Q: What does LAK on r2SCAN geometries give for a Zn atom (bonded to 4 O at 1.96 to 2.00 Å) in low-density a-InGaZnO4 (ρ = 5.24 g/cm³) (melt-quench model no. 2, without defects) (remark: such values missed their lab check; a learned potential made the glass)?
A: The C_Q (e²qQ/h) of ⁶⁷Zn is 26.6 MHz.

Q: What does r2SCAN give for a Zn atom (neighbours O at 1.89, 1.93 and 1.99 Å; H at 1.66 Å; nearest metal Zn at 2.95 Å; 1.66 Å from the defect) at interstitial H (charge -1; as H on metal; nearest metals Zn at 1.7 Å, In at 1.9 Å, Zn at 2.5 Å, Zn at 3.2 Å and In at 3.3 Å) in amorphous indium-zinc oxide (1:1 In:Zn) (remark: such values missed their lab check; a learned potential made the glass; usually not the lowest form at this charge)?
A: The C_Q (e²qQ/h) of ⁶⁷Zn is 20.6 MHz and the EFG asymmetry parameter η is 0.45.

Q: What does r2SCAN give for a Zn atom (bonded to 4 O at 1.91 to 2.10 Å) (the lower in coupling of 2 such) in amorphous In-Ga-Zn oxide (In:Ga:Zn = 5:1:6) (defect-free, quenched sample 3) (remark: such values missed their lab check; a learned potential made the glass)?
A: The C_Q (e²qQ/h) of ⁶⁷Zn is -21.5 MHz and the EFG asymmetry parameter η is 0.24.

Task: estimate the HSE06 on r2SCAN geometries result for a Zn atom (bonded to 4 O at 1.96 to 2.07 Å) in In-Ga-Zn oxide (amorphous, 1:1:4 metal atomic ratio) (melt-quench model no. 1, without defects) (remark: such values missed their lab check; a learned potential made the glass).
Answer: C_Q (e²qQ/h) of ⁶⁷Zn 30.3 MHz

Q: What does LAK on r2SCAN geometries give for a Zn atom (bonded to 4 O; 2.63 Å from the defect) at interstitial H (charge -1; as H on metal; nearest metals Ga at 1.6 Å, Ga at 2.3 Å, Zn at 2.6 Å, Zn at 3.1 Å and Zn at 3.3 Å) in In-Ga-Zn oxide (amorphous, 1:3:6 metal atomic ratio) (remark: such values missed their lab check; a learned potential made the glass; usually not the lowest form at this charge)?
A: The C_Q (e²qQ/h) of ⁶⁷Zn is -17.4 MHz.

Task: estimate the HSE06 on r2SCAN geometries result for a Zn atom (bonded to 4 O; 3.89 Å from the defect) at an O vacancy holding one H (charge -1; as H on metal; the missing O was bonded to 3 Ga; nearest metals Ga at 1.9 Å, Ga at 1.9 Å, Ga at 2.3 Å, Zn at 3.2 Å and Ga at 3.3 Å) in amorphous Ga-Zn oxide (Ga:Zn = 2:1) (remark: such values missed their lab check; a learned potential made the glass; metals trap two of the electrons, and in HSE06 such forms are almost never as stable as charge +1).
Answer: C_Q (e²qQ/h) of ⁶⁷Zn 33.7 MHz

Task: estimate the HSE06 on r2SCAN geometries result for a Zn atom (bonded to 4 O; 2.60 Å from the defect) at interstitial H (charge -1; as a hydroxyl; nearest metals Zn at 2.4 Å, Zn at 2.5 Å, Zn at 2.6 Å, Zn at 2.6 Å and Zn at 2.7 Å) in amorphous indium-zinc oxide (1:3 In:Zn) (remark: such values missed their lab check; a learned potential made the glass; it may ionize in a larger cell; metals trap two of the electrons, and in HSE06 such forms are almost never as stable as charge +1).
Answer: C_Q (e²qQ/h) of ⁶⁷Zn 22.0 MHz

Task: estimate the r2SCAN result for a Zn atom (bonded to 4 O; 3.02 Å from the defect) at an O vacancy (charge +2; the missing O was bonded to 1 In, 1 Ga and 1 Zn; nearest metals In at 2.2 Å, Ga at 2.5 Å, Zn at 2.7 Å, Zn at 3.0 Å and Ga at 3.8 Å) in In-Ga-Zn oxide (amorphous, 1:3:2 metal atomic ratio) (remark: such values missed their lab check; a learned potential made the glass; includes a lasting rearrangement of the glass).
Answer: C_Q (e²qQ/h) of ⁶⁷Zn 39.9 MHz and EFG asymmetry parameter η 0.03

Q: What does r2SCAN give for a Zn atom (bonded to 4 O; 2.78 Å from the defect) at an O vacancy (charge +2; the missing O was bonded to 1 Ga and 3 Zn; nearest metals Ga at 2.5 Å, Zn at 2.6 Å, Zn at 2.7 Å, Zn at 2.8 Å and Ga at 3.6 Å) in amorphous gallium-zinc oxide (1:1 Ga:Zn) (remark: such values missed their lab check; a learned potential made the glass; includes a lasting rearrangement of the glass)?
A: The C_Q (e²qQ/h) of ⁶⁷Zn is 21.9 MHz and the EFG asymmetry parameter η is 0.78.

Task: estimate the HSE06 on r2SCAN geometries result for a Zn atom (bonded to 3 O; 3.73 Å from the defect) at an O vacancy (charge 0; the missing O was bonded to 4 Zn; nearest metals Zn at 1.4 Å, Zn at 1.9 Å, Zn at 1.9 Å, Ga at 3.3 Å and Zn at 3.5 Å) in amorphous gallium-zinc oxide (1:5 Ga:Zn) (remark: such values missed their lab check; a learned potential made the glass; the sign means little, as η is near 1).
Answer: C_Q (e²qQ/h) of ⁶⁷Zn -48.6 MHz

Task: estimate the r2SCAN result for a Zn atom (bonded to 4 O at 1.90 to 2.11 Å) in In-Ga-Zn oxide (amorphous, 2:1:3 metal atomic ratio) (melt-quench model no. 1, without defects) (remark: such values missed their lab check; a learned potential made the glass).
Answer: C_Q (e²qQ/h) of ⁶⁷Zn 24.9 MHz and EFG asymmetry parameter η 0.67

Task: estimate the LAK on r2SCAN geometries result for a Zn atom (with a share of the trapped electrons; neighbours O at 1.98, 2.02 and 2.09 Å; nearest metal In at 2.64 Å; 2.36 Å from the defect) at interstitial H (charge -1; as a hydroxyl; nearest metals Zn at 2.4 Å, Zn at 2.5 Å, In at 2.5 Å, In at 2.9 Å and In at 3.3 Å) in In-Ga-Zn oxide (amorphous, 5:1:3 metal atomic ratio) (remark: such values missed their lab check; a learned potential made the glass; it may ionize in a larger cell; metals trap two of the electrons, and in HSE06 such forms are almost never as stable as charge +1; includes a lasting rearrangement of the glass).
Answer: C_Q (e²qQ/h) of ⁶⁷Zn -18.8 MHz and EFG asymmetry parameter η 0.20